(0001)-oriented wurtzite-type Al0.75Y0.25N between Co(0001) electrodes at zero bias, 8 cation planes thick, ordered alloy with zigzag chains of the rarer cation, hcp Co strained to fit the film, abrupt single-domain model, at the interface that the polarization points away from | r2SCAN+rVV10 (remark: not checked against measurements) | areal density of contacts from the film's Y to the electrode's Co: 10.7 per nm² | shortest length of contacts from the film's Y to the electrode's Co: 2.82 Å | mean length of contacts from the film's Y to the electrode's Co: 3.09 Å